Computed values

Task: estimate the GGA-PBEsol result for Sr₂Pb₂Sb₂O (I4mm) (remark: doubtful: the cell and its end members may not have kept one structure).
Answer: ΔH_mix relative to Sr₄Sb₂O (I4mm) and Pb₄Sb₂O (I4mm) -43.12 meV/atom

Q: What does GGA-PBEsol give for SrPb₃Sb₂O (Imm2) (remark: doubtful: the cell and its end members may not have kept one structure)?
A: The ΔH_mix relative to Sr₄Sb₂O (I4mm) and Pb₄Sb₂O (I4mm) is -48.01 meV/atom.